Simulation summary

wurtzite GaN in P63mc, Fe on Ga's site next to Zn on Ga's site, charge 0, spin 2, about C1 symmetry, nucleus: Ga with 4 N at 1.94 to 1.96 Å, 3.2 Å from the atom with the most spin
functional: r2SCAN on HSE06 geometries
remark: the isotropic part lacks core polarization; in a test radical the isotropic part was over 25% off the all-electron value
isotropic hyperfine parameter a(⁶⁹Ga): 22.9 MHz
⁶⁹Ga anisotropic hyperfine parameter b (A∥ = a + 2b): 2.00 MHz

beta-Ga2O3, pair made of sulfur replacing oxygen and sulfur replacing oxygen (S_O–S_O), charge +1, spin 1/2, on the O site with 3 Ga at a mean 1.91 Å and the O site with 3 Ga at a mean 1.91 Å, about Ci symmetry, nucleus: Ga with 4 O at 1.83 to 1.86 Å, 4.77 Å from the atom with the most spin, mean of 2 alike
functional: DD-PBE0 on HSE06 geometries
remark: this charge is never the stable one; the isotropic part lacks core polarization
isotropic hyperfine parameter a(⁶⁹Ga): 12.5 MHz
⁶⁹Ga anisotropic hyperfine parameter b (A∥ = a + 2b): 1.21 MHz

gallium phosphide GaP, hafnium replacing gallium (Hf_Ga), charge 0, spin 1/2, about D2 symmetry, nucleus: Ga with 4 P at 2.35 to 2.37 Å, 3.92 Å from the atom with the most spin, mean of 4 alike
functional: PBEsol on HSE06 geometries
remark: the isotropic part lacks core polarization
isotropic hyperfine parameter a(⁶⁹Ga): 244 MHz
⁶⁹Ga anisotropic hyperfine parameter b (A∥ = a + 2b): 3.76 MHz

zinc-blende GaAs in F-43m, O on As's site next to Se on As's site, charge +1, spin 1/2, about Cs symmetry, nucleus: Ga with 2 As at 2.46 Å and 1 Se at 2.58 Å, with the most spin
functional: r2SCAN on HSE06 geometries
remark: this charge is never the stable one; the isotropic part lacks core polarization; in a test radical the isotropic part was over 25% off the all-electron value
isotropic hyperfine parameter a(⁶⁹Ga): 2368 MHz
⁶⁹Ga anisotropic hyperfine parameter b (A∥ = a + 2b): 75.7 MHz